Computed values

formula & symmetry & method & remark & net magnetization [μ_B/atom] \\
\hline
NaBaAl4O6N & P63mc & r2SCAN & - & 0.0 \\
Ba2ThO4 & Pbam & PBEsol & - & 0.0 \\
PbFCl-type calcium fluorobromide & - & r2SCAN & - & 0.0 \\
La2Pt2Pb & P4/mbm & r2SCAN & - & 0.0 \\
Cs2Cu7Te2Se4 & Cmm2 & r2SCAN & - & 0.0 \\
cadmium pyrophosphate & C2/m & r2SCAN & - & 0.0 \\
dinickel phosphide & Fm-3m & PBE & - & 0.0 \\
titanium nitride fluoride & R-3m & r²SCAN+rVV10 & - & 0.0 \\
potassium hexafluoroplatinate(IV) & P42/m & r²SCAN+rVV10 & - & 0.0 \\
NdIr4B4 & P42/n & r2SCAN & 4f moments left out & 0.0 \\
Mg3Ni7B2 & R-3m & r2SCAN & - & 0.0 \\
scandium aluminate perovskite & Pnma & r2SCAN & - & 0.0 \\
LaOs4B4 & P42/n & r2SCAN & - & 0.0 \\
Y5CuPb3 & P63/mcm & PBE & - & 0.0 \\
TiPdGe & Pnma & r2SCAN & - & 0.0 \\
TaOF2 & C2/m & HSE06+D3 & - & 0.0 \\